Simulation summary

monoclinic SrInTaO5 (strontium indium tantalum oxide) [C2/c]
functional: r²SCAN
Bader volume averaged over Sr sites: 17.8 Å^3
Bader volume averaged over In sites: 14.8 Å^3
Bader volume averaged over Ta sites: 9.0 Å^3
Bader volume averaged over O sites: 15.6 Å^3

monoclinic In2Zr3Te6 (indium zirconium telluride) [C2/m]
functional: r²SCAN+rVV10
Bader volume averaged over In sites: 27.0 Å^3
Bader volume averaged over Zr sites: 15.8 Å^3
Bader volume averaged over Te sites: 39.1 Å^3

tetragonal Cr3Ni12Cu intermetallic [P4/mmm]
functional: r²SCAN
Bader volume averaged over Cr sites: 9.7 Å^3
Bader volume averaged over Ni sites: 11.2 Å^3
Bader volume averaged over Cu sites: 10.6 Å^3

trigonal CsNaSeCl6 [P312]
functional: r²SCAN+rVV10
Bader volume averaged over Cs sites: 38.9 Å^3
Bader volume averaged over Na sites: 9.0 Å^3
Bader volume averaged over Se sites: 13.5 Å^3
Bader volume averaged over Cl sites: 33.6 Å^3

NaAu(SO4)2 [P21/c]
functional: r²SCAN
Bader volume averaged over Na sites: 9.1 Å^3
Bader volume averaged over Au sites: 18.1 Å^3
Bader volume averaged over S sites: 3.6 Å^3
Bader volume averaged over O sites: 15.9 Å^3

RbCaHgBr5 [C2/c]
functional: r²SCAN+rVV10
Bader volume averaged over Rb sites: 29.6 Å^3
Bader volume averaged over Ca sites: 13.8 Å^3
Bader volume averaged over Hg sites: 26.5 Å^3
Bader volume averaged over Br sites: 41.9 Å^3

trigonal PbZnMnF6 (lead zinc manganese fluoride) [P-31c]
functional: r²SCAN+U
Bader volume averaged over Pb sites: 22.5 Å^3
Bader volume averaged over Zn sites: 8.6 Å^3
Bader volume averaged over Mn sites: 10.0 Å^3
Bader volume averaged over F sites: 15.5 Å^3

monoclinic AgBiAuTe3 (silver bismuth gold telluride) [P21/m]
functional: r²SCAN+rVV10
Bader volume averaged over Ag sites: 20.1 Å^3
Bader volume averaged over Bi sites: 26.8 Å^3
Bader volume averaged over Au sites: 23.2 Å^3
Bader volume averaged over Te sites: 33.9 Å^3

C15H18ClNO [P-1]
functional: r²SCAN+rVV10
Bader volume averaged over C sites: 9.4 Å^3
Bader volume averaged over H sites: 6.8 Å^3
Bader volume averaged over O sites: 12.3 Å^3
Bader volume averaged over N sites: 10.3 Å^3
Bader volume averaged over Cl sites: 29.6 Å^3

tetragonal LiV4Ru5 intermetallic [P4/mmm]
functional: r²SCAN
Bader volume averaged over Li sites: 2.8 Å^3
Bader volume averaged over V sites: 9.2 Å^3
Bader volume averaged over Ru sites: 18.4 Å^3

trigonal Rb3As2Cl9 [P-3m1]
functional: r²SCAN+rVV10
Bader volume averaged over Rb sites: 28.1 Å^3
Bader volume averaged over As sites: 13.7 Å^3
Bader volume averaged over Cl sites: 30.5 Å^3

orthorhombic CrTeI [Pmmn]
functional: r²SCAN+rVV10
Bader volume averaged over Cr sites: 12.1 Å^3
Bader volume averaged over Te sites: 34.6 Å^3
Bader volume averaged over I sites: 43.6 Å^3

monoclinic TiNb2Se6 (titanium niobium selenide) [C2/m]
functional: r²SCAN+rVV10
Bader volume averaged over Ti sites: 9.6 Å^3
Bader volume averaged over Nb sites: 13.4 Å^3
Bader volume averaged over Se sites: 27.0 Å^3

triclinic RbGe2SbCl8 [P-1]
functional: r²SCAN+rVV10
Bader volume averaged over Rb sites: 27.2 Å^3
Bader volume averaged over Ge sites: 21.0 Å^3
Bader volume averaged over Sb sites: 18.6 Å^3
Bader volume averaged over Cl sites: 31.3 Å^3

triclinic C19H16N2O2 [P-1]
functional: r²SCAN+rVV10
Bader volume averaged over C sites: 10.2 Å^3
Bader volume averaged over H sites: 6.4 Å^3
Bader volume averaged over O sites: 16.2 Å^3
Bader volume averaged over N sites: 13.5 Å^3

monoclinic Zn5Al intermetallic [C2/m]
functional: r²SCAN
Bader volume averaged over Zn sites: 15.0 Å^3
Bader volume averaged over Al sites: 13.0 Å^3

trigonal Rb3Na2GaF9 (rubidium sodium gallium fluoride) [P-3m1]
functional: r²SCAN
Bader volume averaged over Rb sites: 23.9 Å^3
Bader volume averaged over Na sites: 7.5 Å^3
Bader volume averaged over Ga sites: 6.4 Å^3
Bader volume averaged over F sites: 15.1 Å^3

tetragonal LaPtZnGe2 (lanthanum platinum zinc germanide) [I-4m2]
functional: r²SCAN
Bader volume averaged over La sites: 21.7 Å^3
Bader volume averaged over Pt sites: 23.1 Å^3
Bader volume averaged over Zn sites: 13.9 Å^3
Bader volume averaged over Ge sites: 18.9 Å^3

Nb2B3 [Cmcm]
functional: r²SCAN
Bader volume averaged over Nb sites: 12.1 Å^3
Bader volume averaged over B sites: 8.7 Å^3

cubic Y4ON3 [Pm-3m]
functional: r²SCAN
Bader volume averaged over Y sites: 13.2 Å^3
Bader volume averaged over O sites: 13.7 Å^3
Bader volume averaged over N sites: 16.2 Å^3

tetragonal Sr4La2Bi3O2 (strontium lanthanum bismuth oxide) [I4/mmm]
functional: r²SCAN+rVV10
Bader volume averaged over Sr sites: 19.6 Å^3
Bader volume averaged over La sites: 26.6 Å^3
Bader volume averaged over Bi sites: 54.6 Å^3
Bader volume averaged over O sites: 17.3 Å^3

tetragonal YScTa2Ge2 (yttrium scandium tantalum germanide) [P4mm]
functional: r²SCAN
Bader volume averaged over Y sites: 16.4 Å^3
Bader volume averaged over Sc sites: 13.1 Å^3
Bader volume averaged over Ta sites: 18.1 Å^3
Bader volume averaged over Ge sites: 27.4 Å^3

trigonal LiAgSnCl6 (lithium silver tin chloride) [P-31c]
functional: r²SCAN
Bader volume averaged over Li sites: 3.6 Å^3
Bader volume averaged over Ag sites: 19.9 Å^3
Bader volume averaged over Sn sites: 12.6 Å^3
Bader volume averaged over Cl sites: 29.2 Å^3

orthorhombic Na2BaOsO5 (sodium barium osmium oxide) [Immm]
functional: r²SCAN
Bader volume averaged over Na sites: 8.4 Å^3
Bader volume averaged over Ba sites: 23.5 Å^3
Bader volume averaged over Os sites: 9.7 Å^3
Bader volume averaged over O sites: 14.8 Å^3